{"formula": "the gas-phase protolysis Co(acac)2 + CH3CH(CH3)OH → Co(CH3CH(CH3)O)(acac) + Hacac", "case": "Hacac: acetylacetone (enol), acac: acetylacetonate", "xc": "collision-limit rate theory on r2SCAN-D4//ωB97X-D3(BJ)", "remark": "the same calculation in ωB97M-V missed its lab check on rates; no saddle was found, and the real rate may be far lower", "decadic logarithm of an upper limit on the reaction rate constant in cm³ per molecule per second at 100 °C in the high-pressure limit": -22.8, "decadic logarithm of an upper limit on the reaction rate constant in cm³ per molecule per second at 200 °C in the high-pressure limit": -19.6, "decadic logarithm of an upper limit on the reaction rate constant in cm³ per molecule per second at 300 °C in the high-pressure limit": -17.6, "decadic logarithm of an upper limit on the reaction rate constant in cm³ per molecule per second at 400 °C in the high-pressure limit": -16.1}
{"formula": "gas-phase reaction Al(NH2)F2 + NH3 → Al(NH2)2F + HF", "xc": "collision-limit rate theory on r2SCAN-D4//ωB97X-D3(BJ)", "remark": "the same calculation in ωB97M-V missed its lab check on rates; no saddle was found, and the real rate may be far lower; the pair may be trapped as a complex", "decadic logarithm of an upper limit on the reaction rate constant in cm³ per molecule per second at 100 °C in the high-pressure limit": -22.6, "decadic logarithm of an upper limit on the reaction rate constant in cm³ per molecule per second at 200 °C in the high-pressure limit": -19.7, "decadic logarithm of an upper limit on the reaction rate constant in cm³ per molecule per second at 300 °C in the high-pressure limit": -17.8, "decadic logarithm of an upper limit on the reaction rate constant in cm³ per molecule per second at 400 °C in the high-pressure limit": -16.4}